Simulation summary

- NaLa<sub>2</sub>RhO<sub>6</sub> (sodium lanthanum rhodium oxide) (#14): r2SCAN meta-GGA crystal density 6.27 g/cm³, energy above the convex hull of competing phases -10 meV atom⁻¹, E<sub>coh</sub> 5.61 eV/atom
- Ge1 O4 Zr1 (#141): r2SCAN meta-GGA crystal density 5.35 g/cm³, E<sub>coh</sub> 6.27 eV/atom
- Ag<sub>3</sub>GdCl<sub>6</sub> (silver gadolinium chloride) (#148): DFT (PBE) crystal density 2.54 g/cm³, energy above the convex hull of competing phases 34 meV atom⁻¹, E<sub>coh</sub> 3.17 eV/atom
- Li<sub>2</sub>CrV<sub>3</sub>O<sub>8</sub> (lithium chromium vanadium oxide) (#12): r2SCAN+U crystal density 4.07 g/cm³, energy above the convex hull of competing phases 21 meV atom⁻¹
- MgTa<sub>3</sub>C<sub>4</sub> (magnesium tantalum carbide) (#139): DFT (PBEsol) crystal density 11.71 g/cm³, electronic DOS g(E<sub>F</sub>) 0.21 per eV per atom
- KCaAs (potassium calcium arsenide) (#216): r2SCAN+rVV10 crystal density 2.93 g/cm³, E<sub>coh</sub> 2.74 eV/atom
- BaVO<sub>3</sub> (barium vanadium oxide) (#194): r2SCAN meta-GGA crystal density 6.05 g/cm³, energy above the convex hull of competing phases 55 meV atom⁻¹, E<sub>coh</sub> 6.02 eV/atom, electronic DOS g(E<sub>F</sub>) 0.24 per eV per atom
- Ru<sub>2</sub>NbAl intermetallic (#225): r2SCAN meta-GGA crystal density 9.18 g/cm³, E<sub>coh</sub> 6.40 eV/atom, electronic DOS g(E<sub>F</sub>) 0.035 per eV per atom
- MgCo2O4 (Fd-3m): r2SCAN+U crystal density 5.18 g/cm³
- NiIn2S4 (Imma): r2SCAN meta-GGA crystal density 4.72 g/cm³, energy above the convex hull of competing phases -8 meV atom⁻¹, E<sub>coh</sub> 3.73 eV/atom [measured: NiIn2S4 (spinel, Fd-3m): density = 4.71 g/cm³ (298 K)]
- SrCoNi4 (Cmmm): r2SCAN meta-GGA crystal density 7.34 g/cm³, energy above the convex hull of competing phases 85 meV atom⁻¹, E<sub>coh</sub> 4.13 eV/atom, electronic DOS g(E<sub>F</sub>) 0.73 per eV per atom
- MnCo<sub>2</sub>B<sub>3</sub> (manganese cobalt boride) (#62): r2SCAN meta-GGA crystal density 7.17 g/cm³, electronic DOS g(E<sub>F</sub>) 0.414 per eV per atom